- indium zinc oxide (amorphous, 2 In per 1 Zn), O atom (bonded to 2 In and 2 Zn at 1.94 to 2.23 Å), pristine, quenched model 4: r2SCAN (remark: such values missed their lab check; a learned potential made the glass; the sign means little, as η is near 1) ¹⁷O C_Q -2.97 MHz, asymmetry parameter η of the electric field gradient tensor 1
- polar orthorhombic (Pca21) ZrO2 with Al on 6.25% of the cation sites and compensating vacancies on 1.56% of the O sites, with the dopants filling adjacent cation planes in turn, normal to the polar phase's c axis, stress-free, Zr30Al2O63 cell: r2SCAN+rVV10 Al effective coordination number 4.7, mean Al bond length 1.878 Å, Zr effective coordination number 6.6, mean Zr bond length 2.140 Å, O effective coordination number 3.2, mean O bond length 2.118 Å
- GeTe (R3m), polar rhombohedral phase, (10-11)[-12-10] shear, remaining stresses relaxed: RPBE (remark: the same calculation in r2SCAN missed its lab check; the functionals may not fail in the same way) ideal shear strength τ_max (first peak of true stress vs. strain) 1.90 GPa
- corundum (Al2O3), Cl–Si complex (Cl_O–Si_Al), charge +1, spin 1/2, about C1 symmetry, nucleus: O with 1 Si at 1.72 Å and 3 Al at 1.89 to 2.15 Å, 1.72 Å from the atom with the most spin: r2SCAN on HSE06 geometries (remark: this charge is never the stable one) spin density integrated over the atom's Voronoi cell 0.043 electrons
- inward diffusion of oxygen at the Si-terminated (10-11) face of hexagonal MoSi2, θ_O = 1.4 atoms/nm², lowest surface minimum → lowest subsurface minimum ≤ 2.15 Å deep: r2SCAN+rVV10 + harmonic transition-state theory on rescaled rev-vdW-DF2 geometries and vibrations (remark: not checked against measurements; the saddle leads to a state with a displaced host atom) rate constant at 200 °C expressed as log₁₀(k/s⁻¹) -14.6, rate constant at 300 °C expressed as log₁₀(k/s⁻¹) -9.7, rate constant at 400 °C expressed as log₁₀(k/s⁻¹) -6.3
- thermal ALD of NiAl on Al-terminated NiAl(100) from Ni(CO)4, then Al(CH3)3, then H2, doses: 10 Pa for 2 s then 100 Pa for 10 s then 100 Pa for 10 s, with 5 s purges: a mean-field microkinetic model on optB88-vdW//rev-vdW-DF2 (worse than guessing on published processes) (remark: this model missed its lab check; growth from the precursor alone may be false; the model has no sink for the precursor's carbon, so any that stays limits growth; saturation is unsure, as dense layers rebuild the surface; no growth of NiAl, with solid C favoured; that may be false, as this functional puts deposition too far uphill; the precursor alone deposits more if its residues can form a compound; not yet steady; a gap in growth may be false, as a full layer can jam in the model) net Al growth per cycle at 200 °C 0.035 atoms/nm², net Ni growth per cycle at 200 °C 0.031 atoms/nm²
- the reaction MoF6* → MoF5* + F* on Si-terminated Mo3Si(110) precovered with 14.8 F per nm², 1.35 nm² cell: RPBE//rev-vdW-DF2 (remark: the layer has a lower arrangement that the search missed; the saddle has no imaginary mode on a rigid slab; the surface itself rearranges; the layer rearranges into a higher form than its reference, and a lower one may exist; may include a further rebuilding of the surface; it binds differently on the clean surface) ΔΔE_TS (covered − clean, each vs. gas phase) 1.36 eV
- reaction Ru(C2H5)Cp(CO)2* → Ru(cyclo[CCHCHCHCH])(C2H5)(CO)2* + H* on Ru(0001) precovered with 10.1 O per nm², supercell area of 1.59 nm²: harmonic transition-state theory on r2SCAN+rVV10//rev-vdW-DF2 (remark: the same calculation in rev-vdW-DF2 missed its lab check on clean surfaces' barriers; may be too fast, as any rise to the separated fragments isn't counted) log₁₀ of the forward rate constant kf (s⁻¹) at 200 °C 0.5, log₁₀ of the forward rate constant kf (s⁻¹) at 300 °C 3.0, log₁₀ of the forward rate constant kf (s⁻¹) at 400 °C 4.9